First-principles data

Calculations on rhombohedral Mg₂In₂S₅ [R3m, No. 160] with hybrid DFT (HSE06) yield a calculated band gap of 1.89 eV.
Calculations on orthorhombic Mg₃IrAg [Cmcm, No. 63] with DFT (r2SCAN) yield a width of hyperbolic range of 0.00 eV and a mean interband ε2 from 800 to 2500 nm of 42.
Calculations on tetragonal Ni₂CuAl [I4/mmm, No. 139] with DFT (r2SCAN) yield a colour CIELAB (L*) of 80, a colour CIELAB (a*) of 2, a colour CIELAB (b*) of 5 and a colour CIELAB (C*) of 6.
Calculations on rhombohedral GaTi₃VSe₈ [R3m, No. 160] with r2SCAN + SOC yield an orbital moments (spins along c, Ti) of 0.002 μB, an orbital moments (spins along c, V) of -0.013 μB, an orbital moments (spins along a, Ti) of -0.003 μB and an orbital moments (spins along a, V) of -0.018 μB.
Calculations on rhombohedral V₂RhC [R-3m, No. 166] with DFT (r2SCAN) yield a mean Bader charge (V) of 1.32 e, a mean Bader charge (Rh) of -0.88 e and a mean Bader charge (C) of -1.76 e.
Calculations on tetragonal AgTaO₃ [P4/mbm, No. 127] with DFT (r2SCAN) yield a hole mass (in the ab plane) of 1.5 m_e and a hole mass (along c) of 0.96 m_e.
Calculations on tetragonal Ba₂CuGa₇ [P-4m2, No. 115] with DFT (r2SCAN) yield a states at the Fermi level per eV per atom of its element (Ba 5d) of 0.30, a states at the Fermi level per eV per atom of its element (Cu 3d) of 0.11, a states at the Fermi level per eV per atom of its element (Ga 4s) of 0.030 and a states at the Fermi level per eV per atom of its element (Ga 4p) of 0.24.
Calculations on Sr(O2)Br2 [C2/m] with r2SCAN+rVV10 shifted to the HSE06 gap yield a refractive index at 589 nm (at 23° from c) of 1.56, a refractive index at 589 nm (along b) of 1.60 and a refractive index at 589 nm (at 14° from a) of 1.66.
With DFT (r2SCAN), we obtain for rhombohedral Rb₈In₁₁ [R-3c, No. 167] a magnetisation of 0.012 T and a spin polarisation at Fermi level of 31 %.
With DFT (r2SCAN), we obtain for monoclinic ThTi₂O₆ [C2/c, No. 15] a bulk over shear modulus of 2.39, a longitudinal sound speed of 6.52 km/s, a transverse sound speed of 3.38 km/s, a mean sound speed of 3.78 km/s, a Debye temperature of 489 K and a minimum lattice thermal conductivity of 1.4 W/(m K).
With r2SCAN+rVV10, we obtain for monoclinic Co₃IrSe₈ [C2/m, No. 12] an electrons per atom (filled shells, Co 3d) of 7.7, a band centre from the Fermi level (filled shells, Co 3d) of -1.63 eV, an electrons per atom (filled shells, Ir 5d) of 7.6, a band centre from the Fermi level (filled shells, Ir 5d) of -2.98 eV, an electrons per atom (filled shells, Se 4p) of 4.3 and a band centre from the Fermi level (filled shells, Se 4p) of -3.49 eV.
Calculations on TlCa2PuCl8 [P2/m] with r2SCAN+U yield a magnetisation of 0.16 T.
With DFT (r2SCAN), we obtain for tetragonal Nb₂MoRu [P4/mmm, No. 123] a unscreened plasma energy of free electrons of 5.36 eV, a least unscreened plasma energy over polarisations of 5.22 eV, a lowest plasmon of 10.81 eV, a plasmonic quality −ε1/ε2 at 633 nm of 0.18, a sunlight absorbed by an opaque piece of 35 % and a daylight through a 10 nm film of 11 %.
Calculations on CsRb3Au4 [R-3m] with r2SCAN shifted to the HSE06 gap yield a calculated onset above band gap of 1.28 eV, an onset of direct absorption at 10 per μm of 2.17 eV, a direct absorption at 589 nm of 7.2 per μm and an efficiency of an ideal solar cell 0.5 μm thick by direct absorption of 4.3 %.
With DFT (r2SCAN), we obtain for tetragonal Ca₂Ni₄RhSb₃ [P-4m2, No. 115] a formation energy of -0.48 eV per atom.
With r2SCAN+rVV10, we obtain for rhombohedral Cs₂Rb₂ZnBi₂ [R-3m, No. 166] a nearest neighbours (Zn–Bi) of 2.54 Å, a nearest neighbours (Rb–Zn) of 3.85 Å and a nearest neighbours (Cs–Bi) of 3.88 Å.